At the r2SCAN+rVV10 level, WCl6 on the bare (101) surface of anatase TiO2 (undissociated, 0.86 molecules/nm²) (remark: at best metastable, as a reacted form is lower in r2SCAN+rVV10) shows a Q_Bader(adsorbate), net of 0.01 e and a shift in the local vacuum level above the surface upon adsorption of -0.47 eV.

At the r2SCAN+rVV10 level, SiMe3(OMe) adsorbed on bare Ru(0001) (undissociated, 0.99 molecules/nm²) shows a Q_Bader(adsorbate), net of -0.02 e and an adsorption-induced work function change of -1.42 eV.

At the r2SCAN+rVV10 level, TiCl4 at the mono-H-terminated Ge(110) surface, one H per topmost Ge (undissociated, 0.74 molecules/nm²) shows a Q_Bader(adsorbate), net of -0.03 e and a shift in the local vacuum level above the surface upon adsorption of 0.06 eV.

According to rev-vdW-DF2, CHC(C)OH_ads on iridium (211) has an adsorbate net charge from Bader charge analysis of -0.42 e, a ΔWF on adsorption, 1.09 nm² per adsorbate of -0.32 eV and a highest harmonic vibrational frequency of the adsorbate of 3406 cm⁻¹.

According to r2SCAN+rVV10, H2O2 adsorbed on fluorinated monoclinic ZrO2(-111), with 18.0 F per nm² (coverage 0.75 per nm², intact) (remark: the surface is metastable, as it has a lower form; a bond of the surface opens) has a Q_Bader(adsorbate), net of 0.07 e and a shift in the local vacuum level above the surface upon adsorption of -0.36 eV.

At the r2SCAN+rVV10 level, AlMe2(OiPr) adsorbed on Si(100)-(2×1), with one Cl on each dimer atom (undissociated, 0.85 molecules/nm²) (remark: at best metastable, as a reacted form is lower in r2SCAN+rVV10) shows a Q_Bader(adsorbate), net of 0.01 e and a shift in the local vacuum level above the surface upon adsorption of 0.11 eV.

According to r2SCAN+rVV10, SiH2I2/freestanding 1L-MoS2 with V_S in the top S plane at a concentration of 1 per 16 sites of that plane (undissociated, 0.72 molecules/nm²) has a Q_Bader(adsorbate), net of 0.03 e and a shift in the local vacuum level above the surface upon adsorption of -0.13 eV.

According to r2SCAN+rVV10, SiH2Cl2 on the (100)-(2×1) face of diamond with one H per dimer atom (undissociated, 0.99 molecules/nm²) has a Q_Bader(adsorbate), net of -0.01 e and a shift in the local vacuum level above the surface upon adsorption of -0.08 eV.

At the rev-vdW-DF2 level, CH3CCHC(CH2)O_ads on molybdenum (110) shows an adsorbate net charge from Bader charge analysis of -1.73 e, a ΔWF on adsorption, 1.12 nm² per adsorbate of -0.62 eV and a highest harmonic vibrational frequency of the adsorbate of 3057 cm⁻¹.

According to r2SCAN+rVV10, Mo(NMe2)4 adsorbed on bare W(110) (undissociated, 0.88 molecules/nm²) (remark: partly dissociated, with a bond stretched by over 18%; at best metastable, as a reacted form is lower in r2SCAN+rVV10) has a Q_Bader(adsorbate), net of -1.05 e and an adsorption-induced work function change of -1.95 eV.

At the r2SCAN+rVV10 level, acetylacetone (enol) adsorbed on amorphous Si2N2O with 1.7 NH2, 3.4 OH and 3.4 NH per nm² (undissociated, 0.85 molecules/nm²) (remark: one small patch, and a learned potential made the glass; the surface is metastable, as it has a lower form) shows a Q_Bader(adsorbate), net of 0.02 e and a shift in the local vacuum level above the surface upon adsorption of -0.54 eV.

According to rev-vdW-DF2, atomic Al adsorbed on Al-terminated RuAl(100) has an adsorbate net charge from Bader charge analysis of -0.22 e, a ΔWF on adsorption, 1.07 nm² per adsorbate of 0.55 eV and a highest harmonic vibrational frequency of the adsorbate of 196 cm⁻¹.

At the r2SCAN+rVV10 level, hexafluoroacetylacetone (enol) adsorbed on Co(0001), with a full layer of H in fcc hollows (undissociated, 1.19 molecules/nm²) shows a Q_Bader(adsorbate), net of -0.06 e, an adsorption-induced work function change of 0.03 eV and an unsigned net spin moment of the adsorbate by Hirshfeld population analysis of 0.00 μB.

At the r2SCAN+rVV10 level, TiI4 on H-terminated Si0.5Ge0.5(100)-(2×1), with one H per dimer atom (undissociated, 0.82 molecules/nm²) (remark: one random arrangement of the alloy) shows a Q_Bader(adsorbate), net of 0.01 e and a shift in the local vacuum level above the surface upon adsorption of -0.01 eV.

At the rev-vdW-DF2 level, CH3N(C)CH3_ads on rhodium (111) shows an adsorbate net charge from Bader charge analysis of -0.05 e, a ΔWF on adsorption, 1.01 nm² per adsorbate of -1.09 eV and a highest harmonic vibrational frequency of the adsorbate of 3021 cm⁻¹.

At the r2SCAN+rVV10 level, AlMe2(OiPr) adsorbed on bare NiSi(010), in the setting Pnma, whose b is the shortest axis (undissociated, 0.44 molecules/nm²) (remark: the thin slab distorts; the surface is metastable, as it has a lower form; at best metastable, as a reacted form is lower in r2SCAN+rVV10) shows a Q_Bader(adsorbate), net of -0.05 e and an adsorption-induced work function change of -0.48 eV.

At the rev-vdW-DF2 level, the adsorbed Ta(HBr)(NH2)Br species on the N-terminated (10-11) facet of ε-phase TaN shows an adsorbate net charge from Bader charge analysis of 0.48 e, a ΔWF on adsorption, 1.12 nm² per adsorbate of -0.21 eV and a highest harmonic vibrational frequency of the adsorbate of 3411 cm⁻¹.

According to r2SCAN+rVV10, tBuOH adsorbed on bare C54-TiSi2(001) (undissociated, 0.64 molecules/nm²) (remark: the thin slab distorts; the surface is metastable, as it has a lower form) has a Q_Bader(adsorbate), net of -0.03 e and an adsorption-induced work function change of -0.67 eV.

At the r2SCAN+rVV10 level, toluene adsorbed on hydroxylated α-Al2O3(0001), with 15.3 bridging OH per nm² (undissociated, 0.73 molecules/nm²) shows a Q_Bader(adsorbate), net of 0.03 e and a shift in the local vacuum level above the surface upon adsorption of 0.09 eV.

According to rev-vdW-DF2, SiH2CH3/MoSi2(110) (tetragonal phase, Mo/Si-terminated) has an adsorbate net charge from Bader charge analysis of -0.15 e, a ΔWF on adsorption, 1.25 nm² per adsorbate of -0.13 eV and a highest harmonic vibrational frequency of the adsorbate of 3020 cm⁻¹.

According to r2SCAN+rVV10, GaMe3 adsorbed on a free monolayer of WS2 (undissociated, 0.72 molecules/nm²) has a Q_Bader(adsorbate), net of -0.02 e and a shift in the local vacuum level above the surface upon adsorption of 0.08 eV.

At the r2SCAN+rVV10 level, methanol on clean Pt(111) (undissociated, 0.94 molecules/nm²) shows a Q_Bader(adsorbate), net of 0.11 e and an adsorption-induced work function change of -0.83 eV.

At the rev-vdW-DF2 level, SiHI2 adsorbed on δ-Ni2Si(100) (b < a < c setting) with Ni termination (remark: some starts fell apart, so it may be short-lived) shows an adsorbate net charge from Bader charge analysis of 0.12 e, a ΔWF on adsorption, 1.05 nm² per adsorbate of 0.08 eV and a highest harmonic vibrational frequency of the adsorbate of 2142 cm⁻¹.

According to rev-vdW-DF2, CHNH(ads) on Al3Sc(111) with Al/Sc termination has an adsorbate net charge from Bader charge analysis of -1.52 e, a ΔWF on adsorption, 1.16 nm² per adsorbate of -0.34 eV and a highest harmonic vibrational frequency of the adsorbate of 3345 cm⁻¹.

According to rev-vdW-DF2, BC(ads) on NiAl(110) with Al/Ni termination has an adsorbate net charge from Bader charge analysis of -1.89 e, a ΔWF on adsorption, 0.94 nm² per adsorbate of 0.15 eV and a highest harmonic vibrational frequency of the adsorbate of 1185 cm⁻¹.

At the rev-vdW-DF2 level, CHNH on the Si-terminated IrSi(011) surface (axes b < a < c) shows an adsorbate net charge from Bader charge analysis of -0.54 e, a ΔWF on adsorption, 1.57 nm² per adsorbate of -0.49 eV and a highest harmonic vibrational frequency of the adsorbate of 3398 cm⁻¹.

According to r2SCAN+rVV10, Ge(OEt)4 adsorbed on bare Cu(111) (undissociated, 0.67 molecules/nm²) (remark: at best metastable, as a reacted form is lower in r2SCAN+rVV10) has a Q_Bader(adsorbate), net of -0.09 e and an adsorption-induced work function change of -0.88 eV.

At the r2SCAN+rVV10 level, H2O2 on an initially clean (100) surface of MgO (undissociated, 0.71 molecules/nm²) shows a Q_Bader(adsorbate), net of -0.18 e and a shift in the local vacuum level above the surface upon adsorption of 0.54 eV.

According to r2SCAN+rVV10, PH3 on amorphous SiO2 (4.1 F per nm²) (undissociated, 0.69 molecules/nm²) (remark: one small patch, and a learned potential made the glass; the surface is metastable, as it has a lower form) has a Q_Bader(adsorbate), net of 0.03 e and a shift in the local vacuum level above the surface upon adsorption of -0.06 eV.

According to r2SCAN+rVV10, HfCp(NMe2)3 adsorbed on a free monolayer of WSe2 (undissociated, 0.66 molecules/nm²) has a Q_Bader(adsorbate), net of 0.00 e and a shift in the local vacuum level above the surface upon adsorption of -0.16 eV.

According to r2SCAN+rVV10, SiMe3Cl adsorbed on bare monoclinic WO3(001) (undissociated, 0.92 molecules/nm²) has a Q_Bader(adsorbate), net of 0.09 e and a shift in the local vacuum level above the surface upon adsorption of -0.92 eV.

At the r2SCAN+rVV10 level, HfCl4 adsorbed on TiN(111), with a full layer of O in the places of the next N (coverage 1.08 per nm², intact) (remark: an idealized termination; at best metastable, as a reacted form is lower in r2SCAN+rVV10) shows a Q_Bader(adsorbate), net of 0.02 e and an adsorption-induced work function change of 0.07 eV.